Computed values

Q: What does DFT-r2SCAN give for a film with its surfaces parallel to the (101) planes of Mn3N2 (about 11 Å thick) (remark: not the ground state; doubtful)?
A: The E_vac − E_F is 4.12 eV.

Q: What does DFT-PBEsol give for the (010) surface of monoclinic Sn2CuPdLa (space group P2_1/m) (13.4 Å film)?
A: The E_vac − E_F is 4.08 eV.

Task: estimate the DFT-HSE06 result for the (10-10) surface of hexagonal Fe3Zr2Si (space group P6_3/mmc) (12.8 Å film).
Answer: E_vac − E_F 3.76 eV

Task: estimate the DFT-PBEsol result for a neutral Cl-site vacancy (V_Cl) in a sheet of LuHCl (24-atom cell) (remark: doubtful).
Answer: E_vac − E_F 3.77 eV

Task: estimate the DFT-r2SCAN result for a film with its surfaces parallel to the (001) planes of PtIr (about 8 Å thick).
Answer: E_vac − E_F 5.73 eV

Q: What does DFT-HSE06 give for the (11-20) surface of hexagonal CuNb2C (space group P6_3/mmc) (4.7 Å film)?
A: The E_vac − E_F is 3.56 eV.

Task: estimate the DFT-HSE06 result for the (10-11) surface of rhombohedral Al6CuLa2Si4 (space group R-3m) (10.8 Å film).
Answer: E_vac − E_F 3.51 eV

Task: estimate the DFT-r2SCAN result for the (001) surface of orthorhombic Ni3P (space group Cmcm) (9.9 Å film).
Answer: E_vac − E_F 4.11 eV

Q: What does DFT-r2SCAN give for the (11-20) surface of SrCu3 (space group P63/mmc) (10.4 Å film)?
A: The E_vac − E_F is 3.26 eV.

Task: estimate the SOGGA result for the (001) surface of Ba3Ga2Si4 (space group C2/m) (8.8 Å film).
Answer: E_vac − E_F 3.40 eV

Task: estimate the vdW-DF3-opt2 result for the (110) surface of VMo (space group Pm-3m) (6.4 Å film).
Answer: E_vac − E_F 4.94 eV

Q: What does AM05 give for a film with its surfaces parallel to the (100) planes of RhY2Si2 (about 13 Å thick (on the ordered crystal's own axes), with Lu for the outermost Y)?
A: The E_vac − E_F is 3.26 eV.

Task: estimate the DFT-HSE06 result for the (111) surface of cubic Pt3Rh (space group Pm-3m) (6.7 Å film).
Answer: E_vac − E_F 5.82 eV

Task: estimate the DFT-r2SCAN result for the (001) surface of LaPtAl (space group Pnma) (7.8 Å film).
Answer: E_vac − E_F 2.66 eV

Q: What does DFT-PBEsol give for the (100) surface of orthorhombic Nb2ZrC2 (space group Immm) (8.1 Å film)?
A: The E_vac − E_F is 3.49 eV.

Task: estimate the DFT-HSE06 result for the (110) surface of TaNbVW (space group F-43m) (6.7 Å film).
Answer: E_vac − E_F 4.89 eV

Task: estimate the BLYP result for a film with its surfaces parallel to the (001) planes of NbScGe (about 7 Å thick (on the ordered crystal's own axes), with As for the outermost Sc) (remark: doubtful).
Answer: E_vac − E_F 4.02 eV

Q: What does DFT (LDA) give for a 2D sheet of orthorhombic Ni2TaTe2 (space group Pnma) (1 layer)?
A: The E_vac − E_F is 4.52 eV.

Task: estimate the r2SCAN+SOC result for the (11-20) surface of hexagonal TlK (space group P6_3/mmc) (10.7 Å film).
Answer: E_vac − E_F 2.53 eV

Q: What does rMS-RPBEl give for the (0001) surface of trigonal GaCo2Ge2 (space group P-3m1) (9.4 Å film)?
A: The E_vac − E_F is 4.55 eV.

Task: estimate the DFT-r2SCAN result for the (10-10) surface of C14 Laves phase ScTc2 (space group P63/mmc) (9.0 Å film).
Answer: E_vac − E_F 3.59 eV

Task: estimate the vdW-DF3-opt1 result for the (100) surface of orthorhombic PdLa2Ca (space group Pnma) (11.1 Å film).
Answer: E_vac − E_F 2.89 eV

Task: estimate the r2SCAN+SOC result for the (110) surface of tetragonal CuAuTiHf (space group P4mm) (9.3 Å film).
Answer: E_vac − E_F 4.39 eV

Task: estimate the WC result for the (11-20) surface of rhombohedral Sc2TeS (space group R3m) (5.6 Å film).
Answer: E_vac − E_F 3.59 eV